At the r2SCAN meta-GGA level, an O atom (bonded to 3 Ga; 2.67 Å from the defect) at an O vacancy holding one H (charge -1; as H on metal; the missing O was bonded to 2 Ga and 1 Zn; nearest metals Ga at 1.4 Å, Ga at 1.8 Å, Zn at 2.8 Å, Ga at 3.2 Å and Ga at 3.3 Å) in amorphous GaZnO_x (Ga/Zn = 5/1) (remark: not checked against measurements; a learned potential made the glass; metals trap two of the electrons; without the cell's charged background, about 0.2 eV higher per unit of positive charge; with the core hole its sign may differ) shows an initial-state O 1s core-level binding energy shift relative to the O average in the defect-free film of 0.54 eV and an initial-state contribution to the O 1s binding energy shift, referenced to the same atom with no defect present of -0.03 eV.
At the r2SCAN meta-GGA level, an O atom (neighbours In at 2.06 Å (which has 6 O), In at 2.09 Å (5 O), In at 2.11 Å (6 O); 2.67 Å from the defect) at an O vacancy with one H 3.7 Å away (charge -1; as H on metal; the missing O was bonded to 3 In; the metals nearest to the vacant site are In at 1.9 Å, In at 2.0 Å, In at 2.4 Å, In at 2.7 Å and Zn at 4.0 Å) in amorphous InZnO_x (In/Zn = 5/1) (remark: not checked against measurements; a learned potential made the glass; the structure isn't a minimum in HSE06; it may ionize in a larger cell; metals trap two of the electrons, and in HSE06 such forms are almost never as stable as charge +1; without the cell's charged background, about 0.2 eV higher per unit of positive charge; with the core hole its sign may differ) shows an initial-state O 1s core-level binding energy shift relative to the O average in the defect-free film of -1.02 eV and an initial-state contribution to the O 1s binding energy shift, referenced to the same atom with no defect present of -0.70 eV.
At the r2SCAN meta-GGA level, an O atom (bonded to 3 In and 1 Zn; to 2 In, 1 Ga and 1 Zn without the defect; 2.14 Å from the defect) at an O vacancy holding one H (charge +1; as H on metal; the missing O was bonded to 3 In and 1 Zn; nearest metals In at 1.8 Å, Zn at 2.0 Å, In at 2.2 Å, Ga at 3.5 Å and Zn at 3.7 Å) in amorphous phase of In-Ga-Zn-O with 2:1:2 cation stoichiometry (remark: not checked against measurements; a learned potential made the glass; includes a lasting rearrangement of the glass; without the cell's charged background, about 0.2 eV higher per unit of positive charge; with the core hole its sign may differ) shows an initial-state O 1s core-level binding energy shift relative to the O average in the defect-free film of -0.07 eV and an initial-state contribution to the O 1s binding energy shift, referenced to the same atom with no defect present of 0.29 eV.
At the r2SCAN meta-GGA level, an O atom (bonded to 3 In and 1 Zn; 3.06 Å from the defect) at interstitial H (charge -1; as a hydroxyl; nearest metals Zn at 2.2 Å, In at 2.3 Å, In at 2.4 Å, In at 2.6 Å and Zn at 2.7 Å) in amorphous InZnO_x (In/Zn = 2/1) (remark: not checked against measurements; a learned potential made the glass; it may ionize in a larger cell; metals trap two of the electrons, and in HSE06 such forms are almost never as stable as charge +1; includes a lasting rearrangement of the glass; without the cell's charged background, about 0.2 eV higher per unit of positive charge; with the core hole its sign may differ) shows an initial-state O 1s core-level binding energy shift relative to the O average in the defect-free film of 0.49 eV and an initial-state contribution to the O 1s binding energy shift, referenced to the same atom with no defect present of 0.23 eV.
According to r2SCAN meta-GGA, an O atom (bonded to 1 In and 2 Ga; 3.81 Å from the defect) at interstitial H (charge -1; as a hydroxyl; nearest metals Ga at 2.4 Å, In at 2.5 Å, In at 2.6 Å, Ga at 2.9 Å and In at 3.1 Å) in amorphous In-Ga-Zn oxide (In:Ga:Zn = 3:1:1) (remark: not checked against measurements; a learned potential made the glass; it may ionize in a larger cell; metals trap two of the electrons, and in HSE06 such forms are almost never as stable as charge +1; includes a lasting rearrangement of the glass; without the cell's charged background, about 0.2 eV higher per unit of positive charge; with the core hole its sign may differ) has an initial-state O 1s core-level binding energy shift relative to the O average in the defect-free film of -0.20 eV and an initial-state contribution to the O 1s binding energy shift, referenced to the same atom with no defect present of -0.05 eV.
According to r2SCAN meta-GGA, an O atom (bonded to 1 In and 2 Ga; 3.41 Å from the defect) at an O vacancy (charge +2; the missing O was bonded to 2 In and 1 Ga; nearest metals In at 2.3 Å, Ga at 2.7 Å, In at 2.8 Å, Ga at 3.1 Å and Ga at 3.3 Å) in amorphous phase of In-Ga-Zn-O with 1:4:1 cation stoichiometry (remark: not checked against measurements; a learned potential made the glass; without the cell's charged background, about 0.2 eV higher per unit of positive charge; with the core hole its sign may differ) has an initial-state O 1s core-level binding energy shift relative to the O average in the defect-free film of -0.38 eV and an initial-state contribution to the O 1s binding energy shift, referenced to the same atom with no defect present of -0.07 eV.
According to r2SCAN meta-GGA, an O atom (neighbours Ga at 1.82 Å (which has 4 O), Ga at 1.93 Å (5 O), In at 2.19 Å (5 O), Zn at 2.31 Å (5 O); 2.58 Å from the defect) at an O vacancy (charge +2; the missing O was bonded to 2 In, 1 Ga and 1 Zn; nearest metals In at 2.3 Å, Zn at 2.3 Å, In at 2.9 Å, Ga at 2.9 Å and Ga at 3.4 Å) in amorphous phase of In-Ga-Zn-O with 2:3:1 cation stoichiometry (remark: not checked against measurements; a learned potential made the glass; without the cell's charged background, about 0.2 eV higher per unit of positive charge; with the core hole its sign may differ) has an initial-state O 1s core-level binding energy shift relative to the O average in the defect-free film of -0.09 eV and an initial-state contribution to the O 1s binding energy shift, referenced to the same atom with no defect present of 0.54 eV.
According to r2SCAN meta-GGA, an O atom (bonded to 2 In and 1 Ga; 3.55 Å from the defect) at an O vacancy (charge +2; the missing O was bonded to 2 In, 1 Ga and 1 Zn; nearest metals In at 2.4 Å, In at 2.5 Å, Ga at 2.6 Å, Zn at 2.9 Å and Zn at 3.0 Å) in amorphous phase of In-Ga-Zn-O with 3:2:1 cation stoichiometry (remark: not checked against measurements; a learned potential made the glass; without the cell's charged background, about 0.2 eV higher per unit of positive charge; with the core hole its sign may differ) has an initial-state O 1s core-level binding energy shift relative to the O average in the defect-free film of 0.16 eV and an initial-state contribution to the O 1s binding energy shift, referenced to the same atom with no defect present of 0.06 eV.
At the r2SCAN meta-GGA level, an O atom (bonded to 2 In and 1 Ga; 3.49 Å from the defect) at interstitial H (charge +1; as a hydroxyl; nearest metals In at 2.5 Å, In at 2.6 Å, In at 2.6 Å, In at 2.7 Å and Ga at 2.8 Å) in amorphous In-Ga-Zn oxide (In:Ga:Zn = 4:1:1) (remark: not checked against measurements; a learned potential made the glass; without the cell's charged background, about 0.2 eV higher per unit of positive charge; with the core hole its sign may differ) shows an initial-state O 1s core-level binding energy shift relative to the O average in the defect-free film of -0.04 eV and an initial-state contribution to the O 1s binding energy shift, referenced to the same atom with no defect present of 0.04 eV.
According to r2SCAN meta-GGA, an O atom (bonded to 1 Ga and 2 Zn; 3.59 Å from the defect) at an O vacancy (charge +2; the missing O was bonded to 4 Zn; nearest metals Zn at 2.5 Å, Zn at 2.6 Å, Zn at 2.6 Å, Zn at 2.9 Å and Zn at 3.0 Å) in amorphous phase of In-Ga-Zn-O with 5:1:6 cation stoichiometry (remark: not checked against measurements; a learned potential made the glass; without the cell's charged background, about 0.2 eV higher per unit of positive charge; with the core hole its sign may differ) has an initial-state O 1s core-level binding energy shift relative to the O average in the defect-free film of 0.33 eV and an initial-state contribution to the O 1s binding energy shift, referenced to the same atom with no defect present of 0.32 eV.
At the r2SCAN meta-GGA level, an O atom (bonded to 1 In and 2 Ga; 3.11 Å from the defect) at an O vacancy holding two H (charge 0; as two H on metals; the missing O was bonded to 3 Ga; nearest metals Ga at 1.6 Å, Ga at 2.1 Å, Ga at 2.4 Å, In at 3.3 Å and Ga at 3.4 Å) in amorphous In-Ga oxide (In:Ga = 1:1) (remark: not checked against measurements; a learned potential made the glass; includes a lasting rearrangement of the glass; with the core hole its sign may differ) shows an initial-state O 1s core-level binding energy shift relative to the O average in the defect-free film of 0.15 eV and an initial-state contribution to the O 1s binding energy shift, referenced to the same atom with no defect present of 0.04 eV.
At the r2SCAN meta-GGA level, an O atom (bonded to 2 In and 2 Zn; 3.65 Å from the defect) at an O vacancy holding two H (charge 0; as two H on metals; the missing O was bonded to 3 In and 1 Ga; nearest metals Ga at 1.9 Å, In at 2.3 Å, In at 2.4 Å, In at 2.8 Å and Zn at 3.3 Å) in InGaZnO4 (amorphous, low density, 5.53 g/cm³) (remark: not checked against measurements; a learned potential made the glass; includes a lasting rearrangement of the glass; with the core hole its sign may differ) shows an initial-state O 1s core-level binding energy shift relative to the O average in the defect-free film of -0.38 eV and an initial-state contribution to the O 1s binding energy shift, referenced to the same atom with no defect present of -0.27 eV.
At the r2SCAN meta-GGA level, an O atom (bonded to 2 Ga and 1 Zn; 2.91 Å from the defect) at an O vacancy (charge 0; the missing O was bonded to 2 Ga and 1 Zn; nearest metals Zn at 1.5 Å, Ga at 1.6 Å, Ga at 2.5 Å, Zn at 3.0 Å and Ga at 3.3 Å) in amorphous GaZnO_x (Ga/Zn = 1/1) (remark: not checked against measurements; a learned potential made the glass; with the core hole its sign may differ) shows an initial-state O 1s core-level binding energy shift relative to the O average in the defect-free film of -0.14 eV and an initial-state contribution to the O 1s binding energy shift, referenced to the same atom with no defect present of -0.36 eV.
At the r2SCAN meta-GGA level, an O atom (bonded to 1 Ga and 3 Zn; 2.64 Å from the defect) at an O vacancy with one H 3.7 Å away (charge -1; as H on metal; the missing O was bonded to 1 In, 1 Ga and 2 Zn; the metals nearest to the vacant site are Zn at 1.6 Å, In at 2.0 Å, In at 2.2 Å, Zn at 2.3 Å and Ga at 3.0 Å) in amorphous phase of In-Ga-Zn-O with 4:2:3 cation stoichiometry (remark: not checked against measurements; a learned potential made the glass; it may ionize in a larger cell; metals trap two of the electrons, and in HSE06 such forms are almost never as stable as charge +1; without the cell's charged background, about 0.2 eV higher per unit of positive charge; with the core hole its sign may differ) shows an initial-state O 1s core-level binding energy shift relative to the O average in the defect-free film of 0.36 eV and an initial-state contribution to the O 1s binding energy shift, referenced to the same atom with no defect present of -0.12 eV.
At the r2SCAN meta-GGA level, an O atom (bonded to 3 In and 1 Ga; 2.69 Å from the defect) at an O vacancy holding one H (charge -1; as H on metal; the missing O was bonded to 2 In and 1 Ga; nearest metals Ga at 1.8 Å, In at 2.0 Å, In at 2.4 Å, In at 3.4 Å and In at 3.5 Å) in amorphous InGaO_x (In/Ga = 2/1) (remark: not checked against measurements; a learned potential made the glass; it may ionize in a larger cell; metals trap two of the electrons, and in HSE06 such forms are almost never as stable as charge +1; includes a lasting rearrangement of the glass; without the cell's charged background, about 0.2 eV higher per unit of positive charge; with the core hole its sign may differ) shows an initial-state O 1s core-level binding energy shift relative to the O average in the defect-free film of 0.11 eV and an initial-state contribution to the O 1s binding energy shift, referenced to the same atom with no defect present of 0.15 eV.
At the r2SCAN meta-GGA level, an O atom (bonded to 2 Ga and 2 Zn; to 1 Ga and 2 Zn without the defect; 3.21 Å from the defect) at an O vacancy (charge 0; the missing O was bonded to 2 Ga and 2 Zn; nearest metals Zn at 1.5 Å, Ga at 1.5 Å, Zn at 2.3 Å, Ga at 2.3 Å and Ga at 3.5 Å) in amorphous phase of In-Ga-Zn-O with 1:3:2 cation stoichiometry (remark: not checked against measurements; a learned potential made the glass; with the core hole its sign may differ) shows an initial-state O 1s core-level binding energy shift relative to the O average in the defect-free film of 0.22 eV and an initial-state contribution to the O 1s binding energy shift, referenced to the same atom with no defect present of -0.07 eV.